Calculated properties

## FrRbLuInI6 (space group F-43m)
r2SCAN+D4 results
remark: doubtful: the cell and its end members may not have kept one structure
Fr2LuInI6–Rb2LuInI6 mixing energy (Fm-3m endmembers as reference): 0.156 meV/atom